When ZrSi2O6 (space group C2/c, no. 15) is calculated with r2SCAN+rVV10, the heat of formation is -3.27 eV/atom.
We ran PBEsol on Cu4AlGa3Se2Te6 (space group P1, no. 1) and found that its heat of formation is -0.27 eV/atom.